First-principles data

* Sr3Nb6Si4O26 (Pmn21): DFT (r2SCAN) calculated bandgap energy 3.35 eV
* CdSbS₂Br (C2/m): r²SCAN+D4 calculated bandgap energy 1.89 eV
* 3R-ZrCl₂ (R3m), start: r²SCAN: GW (G0W0 from r²SCAN) calculated bandgap energy 1.45 eV
* TlF (F4̄3m): hybrid DFT (HSE06) calculated bandgap energy 3.82 eV